- tetragonal ordered ZnSe₀.₁₂₅Te₀.₈₇₅ (P4̄2m): GW (G0W0@r²SCAN) theoretical minimum direct band gap 2.398 eV
- cubic TaAlBa₂O₆ (Fm3̄m), 5 GPa: GGA-PBEsol theoretical minimum direct band gap 3.635 eV
- rhombohedral Al₄InP₄As (R3m), [11̄00] axis strained by +2%, remaining dimensions unchanged: optB86b-vdW theoretical minimum direct band gap 1.793 eV
- tetragonal WSiO₄ (I4₁md): vdW-DF-C09 theoretical minimum direct band gap 0.468 eV